Computed values

We ran PET-OMAD-S (machine-learned potential) on Ag6ZnSn (space group Pmm2) (-1.2% biaxial strain in the (100) plane) and found that its volume is 16.8 Å³/atom.

We ran GGA-PBE on LiHSbNbO<sub>6</sub> (space group R3, No. 146) and found that its formation energy is -1.69 eV/atom.

We ran r²SCAN on GeSiN<sub>2</sub>O (space group P2<sub>1</sub>, No. 4) ((100) in-plane biaxial strain of +0.75%) (remark: doubtful) and found that its hole mass (harmonic mean over directions) is 5.951 m_e.

We ran PET-MAD-S 1.6 (machine-learned potential) on AlCuIr (space group C2/m, No. 12) (at p = 2 GPa) and found that its volume is 13.1 Å³/atom.